DFT results

MoRePt2 (space group Pmm2)
functional: DFT-r2SCAN
net magnetic moment μ: 0.00 μB per atom

LiAsO₃ (space group Pnma, no. 62)
functional: r²SCANh
net magnetic moment μ: 0.00 μB per atom

RbAg2PO4 (space group I-42m)
functional: DFT-HSE06
net magnetic moment μ: 0.00 μB per atom

La₂MnAs₂S (space group Cmcm, no. 63)
functional: DFT-r2SCAN
net magnetic moment μ: 0.00 μB per atom

MnIr₂ (space group Pnma, no. 62)
functional: DFT-PBE
net magnetic moment μ: 0.00 μB per atom

K2AgF4 (space group Cmce)
functional: DFT-r2SCAN
remark: the magnetic order is undecided
net magnetic moment μ: 0.14 μB per atom

Cs2BaTe2 (space group Ibam)
functional: r²SCAN+rVV10
net magnetic moment μ: 0.00 μB per atom

Zr₆Sb₂As (space group P6̄2m, no. 189)
functional: DFT-r2SCAN
net magnetic moment μ: 0.00 μB per atom

Cs₂FeBO₄ (space group F4̄3m, no. 216)
functional: r²SCAN+U
net magnetic moment μ: 0.00 μB per atom

Gd₂PtBi (space group Pm3̄m, no. 221)
functional: DFT-r2SCAN
net magnetic moment μ: 3.68 μB per atom

K₄Li₃As₇Te₇O₄₂ (space group P312, no. 149)
functional: r²SCAN+rVV10
net magnetic moment μ: 0.00 μB per atom

Zr₂Se₃Br (space group P3̄m1, no. 164)
functional: r²SCAN+rVV10
net magnetic moment μ: 0.00 μB per atom

SrOsOF₄ (space group C2/c, no. 15)
functional: DFT-r2SCAN
net magnetic moment μ: 0.00 μB per atom

MgAuScS₃ (space group R3m, no. 160)
functional: r²SCAN+rVV10
net magnetic moment μ: 0.00 μB per atom

KGaO₂ (space group I4̄2d, no. 122)
functional: DFT-r2SCAN
net magnetic moment μ: 0.00 μB per atom

Ni(NH₃)₂I₂ (space group P2/m, no. 10)
functional: r²SCAN+rVV10
net magnetic moment μ: 0.00 μB per atom

RbMnSb (space group P4/nmm, no. 129)
functional: DFT-PBE
net magnetic moment μ: 0.00 μB per atom

Pd₉Se (space group Cmmm, no. 65)
functional: DFT-PBE
net magnetic moment μ: 0.08 μB per atom

CuBr₃ (space group P1̄, no. 2)
functional: rev-vdW-DF2
net magnetic moment μ: 0.00 μB per atom

SrCeO3 (space group Pnma)
functional: DFT-PBE
net magnetic moment μ: 0.00 μB per atom

LiMnPO₄ (space group Cmcm, no. 63)
functional: r²SCAN+U
net magnetic moment μ: 0.00 μB per atom

KF·2H₂O (space group Pmc2₁, no. 26)
functional: r²SCAN+rVV10
net magnetic moment μ: 0.00 μB per atom

Pb₂CoVO₅ (space group Pnma, no. 62)
functional: r²SCAN+U
net magnetic moment μ: 0.00 μB per atom

LiNiF₄ (space group I4₁md, no. 109)
functional: DFT-r2SCAN
net magnetic moment μ: 0.17 μB per atom